Computed values

According to DFT-PBEsol, the (11-20) surface plane of CCdSiTe (P3m1, no. 156) (3.9 Å thick) has a calculated min. direct gap of 1.506 eV.

At the PBE+D3(BJ) level, AlAs3GaIn (P3m1, no. 156) shows a calculated min. direct gap of 0.179 eV.

At the HSE06@PBE level, the (010) surface plane of AsLaTe (Pnma, no. 62) (8.3 Å thick) shows a calculated min. direct gap of 1.342 eV.

According to PBE+D4, the (100) surface plane of CuNaSe (P4/nmm, no. 129) (10.1 Å thick) (remark: doubtful: the gap is so narrow that the bands may be crossed or inverted) has a calculated min. direct gap of 0.041 eV.